Simulation summary

hybrid DFT (HSE06) predicts that TcCdO4 in C2/c has a calculated lowest direct bandgap of 1.98 eV.
DFT (r2SCAN) gives In6AgCa in Cmmm a 3d-projected local density of states at the Fermi level per eV per calcium atom of 0.34, a 4d-projected local density of states at the Fermi level per eV per silver atom of 0.042, a 5s-projected local density of states at the Fermi level per eV per indium atom of 0.097 and a 5p-projected local density of states at the Fermi level per eV per indium atom of 0.31.
DFT (r2SCAN) gives RuY2Si in P2_1/m an average QTAIM charge of Y of 1.55 e, an average QTAIM charge of Ru of -1.97 e and an average QTAIM charge of Si of -1.12 e.
r²SCAN+U gives MnRbHP3O10 in C2/c an electron effective mass along c of 0.57 m0 and an electron effective mass along b of 0.62 m0.
DFT (r2SCAN) gives Ca6MgZn5 in Cmmm a bare conduction-electron plasma energy E_p of 5.09 eV, a lowest bare plasma energy over all polarisations of 4.79 eV, a lowest plasmon frequency of 9.43 eV, a −ε_1/ε_2 at 633 nm of 0.29, a solar energy absorption of an opaque layer of 31 % and a luminous transmittance of a 10 nm thick film of 36 %.
DFT (r2SCAN) predicts that Ga2Ir5La2 in R-3m has a N(E_F) including spin-orbit coupling of 0.55 per eV per atom.
DFT (r2SCAN) gives Na2NHSO3 in Pccn an occupation n_2p per N atom of 4.3, a mean energy of the filled nitrogen 2p states measured from the valence band edge of -2.66 eV, an occupation n_1s per H atom of 0.5, a mean energy of the filled hydrogen 1s states measured from the valence band edge of -7.23 eV, an occupation n_3p per S atom of 1.3 and a mean energy of the filled sulfur 3p states measured from the valence band edge of -6.59 eV.
DFT (r2SCAN) predicts that ScMnPd14 in P4/mmm has a saturation magnetisation μ_0M_s of 0.31 T and a spin polarization ratio at the Fermi level of -28 %.
r²SCAN + spin-orbit coupling gives C7H12O6 in P2_1 a valence-band spin splitting of 0.00 meV and a spin-splitting energy ΔE (CB) of 0.00 meV.
DFT (r2SCAN) predicts that Sc2TiNiIr2Al3 in Amm2 has a N(E_F) including spin-orbit coupling of 0.48 per eV per atom and a cohesive energy with SOC of 5.38 eV/atom.
r²SCAN shifted to the HSE06 gap gives Ag2CdO4 in I41/amd a calculated absorption threshold measured from the band-gap energy of 0.38 eV, a direct optical absorption onset E_onset at 10 μm⁻¹ of 2.70 eV, a coefficient of direct absorption for 589 nm light of 0.00 per μm and a limiting efficiency of a 0.5-micrometre-thick solar cell based on the direct absorption spectrum of 12.9 %.
DFT (r2SCAN) predicts that AlMn6Si in P4/mmm has a CIE L* of 78, a CIELAB a* of -1, a CIE 1976 b* coordinate of 5 and a C* of 5.